Simulation summary

| formula | space group | system | theory | acceptor ionization energy ΔE_A from the valence band edge [eV] |
|---|---|---|---|---|
| BiLa3O6 | R-3, no. 148 | Al_i | r2SCAN, against HSE06's band edges | 2.37 |